BEEF-vdW, on RPBE's structures run on hexagonal SmIrIn (space group P-62m), (11-21) surface finished: ΔE_ads of C* (DFT, BEEF-vdW) = 2.44 eV